Calculated properties

Formula, Space group, Method, Result
Ca₃Pd₆Bi₅, "Immm, no. 71", r²SCAN, mass per unit volume 9.37 g/cm^3; decomposition energy (negative if stable) 26 meV per atom; cohesive energy of the solid 3.61 eV atom⁻¹; total DOS at the Fermi energy 0.42 per eV per atom
TiVC2, R-3m, r²SCAN, shear modulus G 217 GPa; Young's modulus E 522 GPa
LaAuO₂, "P6₃/mmc, no. 194", HSE, calculated minimum direct energy gap 3.84 eV; calculated band gap in the presence of spin-orbit coupling 3.46 eV
TaMoN, "P4/nmm, no. 129", GGA-PBEsol, shear modulus G 183 GPa; Young's modulus E 463 GPa
CuMg₂InS₄, "Pmn2₁, no. 31", r2SCAN+rVV10, volume 21.8 Å^3/atom
Cr3P, I-4, GGA-PBEsol, compression modulus 260 GPa
Sc₄FeAl₃, "P4/mmm, no. 123", r²SCAN, volume 18.6 Å^3/atom
Ti₄Zn₂O (110) surface, "Fd-3m, no. 227", r²SCAN, surface energy σ 1.97 J/m²
Co₈Zn, "I4/mmm, no. 139", derived from r2SCAN and from the RPA on formation and cohesion (on r2SCAN's orbitals), shift in formation energy E_f on going from DFT to RPA 0.091 eV atom⁻¹
CuAl₃P₂Se₂ (001) surface, "P-4m2, no. 115", r²SCAN, ionization energy 6.09 eV
AgZn₂GaS₄, "Pmn2₁, no. 31", r²SCAN, calculated minimum direct energy gap 2.18 eV
MnCo₄Al₃, "Pmmm, no. 47", "r2SCAN+DMFT at 600 K with a fixed double counting, paramagnetic", PM-state E_gap (DMFT) 0.0 eV; equal-time local moment from DMFT 3.499 Bohr magnetons; long-time local moment from DMFT 3.28 Bohr magnetons